DFT results

the reaction H2O* + O* → 2 OH* on Al/Ni-terminated NiAl(110); r2SCAN+rVV10//rev-vdW-DF2 (remark: not checked against measurements); reaction energy (each species adsorbed separately) -0.14 eV